DFT results

Compound; Space group; System; Functional; Result
Cd2MnZnTe4; Cm; +3% uniaxial strain along [100]; PBEsol; volume 32 Å³/atom
monoclinic ZnCd2SSe2; Cm, No. 8; -; PBEsol; calculated min. direct gap 0.706 eV
tetragonal ZnMgSe2; P-4m2, No. 115; under biaxial strain of +1% in the (100) plane; PBEsol; average electron effective mass 0.13 m₀
monoclinic GaInSc2Cd2O8; C2/m, No. 12; -; PBE; calculated E_gap 1.8 eV
tetragonal Ni2LuSi2; I4/mmm, No. 139; -; PBE; "DOS near EF (about ±0.2 eV) 0.601 states/eV per atom; direction-averaged Drude plasma frequency 5.058 eV; Drude ħω_p (ab-plane component) 4.490 eV; c-axis unscreened plasma energy 6.036 eV; ρ0λ averaged over transport directions 9.633 10⁻¹⁶ Ω m²; basal-plane ρλ 11.81 10⁻¹⁶ Ω m²"
GeBiSbTe4; -; isolated sheet, in-plane uniaxial ε = +4%, ⊥ shortest lattice translation; PBE; "hole effective mass mh* harmonically averaged over directions 0.484 m₀; strain-induced change in total energy 8.674 meV/atom; 2D uniaxial stress σ (positive in tension) 3.048 N/m"
Ti2GeSi3; C222; -1.2% uniaxial strain along [001]; MACE-MPA-0 (machine-learned potential); volume 14 Å³/atom
tetragonal BaGeBr4; P4/nmm, No. 129; -; r2SCAN+rVV10; average electron effective mass 0.40 m₀